First-principles data

| Crystal | Symmetry | System | Method | Remark | Result |
|---|---|---|---|---|---|
| NaSr4GdYAl(BO3)6 | P1, no. 1 | - | DFT-HSE06 | - | calculated band gap E_g 6.6 eV |
| Sr3MoO6 | P21/c | - | DFT-r2SCAN | - | heat of formation -2.9 eV atom⁻¹ |
| BaMg2Au4 | I4/mmm, no. 139 | - | DFT-r2SCAN | - | bulk modulus K 72 GPa |
| gadolinium metaborate (GdB3O6) | R3, no. 146 | interstitial hydrogen atom | DFT-r2SCAN | may include the filling of a band | single-atom hydrogen binding energy in the host -2.14 eV |
| ScHf6Zr3N12(310) | P2/m, no. 10 | - | DFT (LDA) | - | E_surf 1.6 J/m2 |
| W4(N2)(N3Br)(N3)22 | P1 | - | HSE06+D3 | - | heat of formation 0.7 eV atom⁻¹ |
| PbHf(BO3)2 | R-3, no. 148 | - | DFT-r2SCAN | - | mass per unit volume 6.80 g cm⁻³; ΔE vs. competing phases -4 meV per atom; cohesive energy (E_coh) 6.59 eV atom⁻¹ |
| Re3Co(10-10) | P63/mmc, no. 194 | - | RPBE | - | adsorption energy of intact N2 (RPBE) -0.56 eV |
| Sb4SiS8 | F-43m, no. 216 | - | DFT-r2SCAN | - | area-weighted mean surface energy from the Wulff construction 0.12 J/m2; flatness of the minimum-surface-energy crystal shape 1; particle elongation (Gibbs–Wulff construction) 1; equilibrium morphology sphericity 0.93; 5 nm particle formation energy -0.334 eV atom⁻¹ |
| half-Heusler TaFeSb | F-43m | - | DFT-r2SCAN | - | mean atomic volume 17 Å³ per atom |
| Sr16AcBi8Sc7O48 | P-1, no. 2 | - | DFT-r2SCAN | - | mass per unit volume 6.43 g cm⁻³; ΔE vs. competing phases 17 meV per atom; cohesive energy (E_coh) 5.33 eV atom⁻¹ |
| GdCu8Mg3AlSi3Te4Se12 | Pm, no. 6 | - | DFT-r2SCAN | - | heat of formation -0.6 eV atom⁻¹ |
| Al24Ge5TcO48 | P2/m, no. 10 | - | DFT-r2SCAN | - | mass per unit volume 4.01 g cm⁻³; ΔE vs. competing phases 21 meV per atom; cohesive energy (E_coh) 6.13 eV atom⁻¹ |
| Heusler Ni2TiIn(111) | - | without spin polarization | DFT-r2SCAN | - | E_surf 2.0 J/m2 |
| PbBi6O8(SO4)3 | P-1, no. 2 | - | DFT-r2SCAN | - | magnetization M 0.0 μB/atom |
| HfS2 | Pnma | - | r2SCAN+rVV10 | - | mean atomic volume 22 Å³ per atom |